DFT results

* hexagonal Hf2OSe [P63/mmc, hexagonal]: DFT (PBEsol) elastic constant C33 239.0 GPa, elastic constant C44 91.63 GPa, Poisson's ratio (Hill average) 0.306, longitudinal speed of sound in a polycrystal 4.606 km/s, transverse speed of sound in a polycrystal 2.436 km/s, elastic Debye temperature 329.3 K
* hexagonal Hf3NbC2N2 [P-6m2, hexagonal]: DFT (PBEsol) elastic constant C33 585.2 GPa, elastic constant C44 127.9 GPa, Poisson's ratio (Hill average) 0.245, longitudinal speed of sound in a polycrystal 6.305 km/s, transverse speed of sound in a polycrystal 3.664 km/s, elastic Debye temperature 535.0 K
* tetragonal YPdHgGe2 [I-4m2, tetragonal]: DFT (PBEsol) elastic constant C33 148.4 GPa, elastic constant C44 37.34 GPa, Poisson's ratio (Hill average) 0.355, longitudinal speed of sound in a polycrystal 3.943 km/s, transverse speed of sound in a polycrystal 1.868 km/s, elastic Debye temperature 233.4 K
* hexagonal ScZrN [P-6m2, hexagonal]: DFT (PBEsol) elastic constant C33 226.9 GPa, elastic constant C44 35.66 GPa, Poisson's ratio (Hill average) 0.271, longitudinal speed of sound in a polycrystal 6.373 km/s, transverse speed of sound in a polycrystal 3.572 km/s, elastic Debye temperature 475.2 K